Sr3MgAu3 (C2/m), (20-1) surface
functional: RPBE
adsorption energy of C by RPBE: 3.77 eV

(2 1 0)-oriented B2 MnNi surface (Pm-3m, #221)
functional: r²SCAN
work function: 4.16 eV